Calculated properties

## AlCsSe$_{2}$ [C2/c]
SCAN results
ΔE$_{f}$: -1.38 eV/atom

## RhFe$_{7}$Mn$_{4}$Si$_{4}$ [P-43m]
MS-PBEl results
remark: doubtful: it includes the strain energy of another functional's geometry
ΔE$_{f}$: -0.36 eV/atom

## PtRu$_{2}$Lu$_{3}$ [P4/mmm]
OFR2 results
remark: doubtful: it includes the strain energy of another functional's geometry
ΔE$_{f}$: -0.74 eV/atom

## CuSnCd$_{2}$S$_{4}$ [Imm2]
hybrid DFT (HSE06) results
remark: doubtful: it includes the strain energy of another functional's geometry
ΔE$_{f}$: -0.17 eV/atom

## CuMnCeGe$_{2}$ [I-4m2]
MS-PBEl results
ΔE$_{f}$: -0.52 eV/atom

## Sb4GaAs5 [I-4]
DFT (r2SCAN) results
ΔE$_{f}$: 0.09 eV/atom

## SnCdCl$_{6}$ [R-3]
DFT (PBEsol) results
ΔE$_{f}$: -0.99 eV/atom

## InBa$_{2}$SbO$_{6}$ [P4/mmm]
TPSS results
remark: doubtful: it includes the strain energy of another functional's geometry
ΔE$_{f}$: -2.18 eV/atom

## Bi$_{4}$HgMgCa$_{2}$ [I-4m2]
DFT (PBEsol) results
ΔE$_{f}$: -0.51 eV/atom

## WPS$_{5}$ [C2/c]
DFT (PBEsol) results
ΔE$_{f}$: -0.26 eV/atom

## GeS [Imm2]
r²SCAN+rVV10 results
remark: doubtful: it relaxed to a cell whose proportions differ from the given one's by over 8%
ΔE$_{f}$: -0.27 eV/atom
experimental value: GeS (Pnma): formation enthalpy -69 kJ/mol, or -0.358 eV/atom (298 K)

## Ca3LaPd4 [P4/mmm]
DFT (PBEsol) results
ΔE$_{f}$: -0.65 eV/atom